RPBE on r2SCAN geometries predicts that an La atom occupying an Ru site in amorphous Ru37Ta37N26 (mean over sites) (remark: not checked against measurements; a learned potential made the glass; some hops differ from the host atom's; only 1 site gave a value; sites were chosen for an easy hop of the host's atom) has a binding energy to a neighboring Ru vacancy (positive = attractive) of 0.62 eV.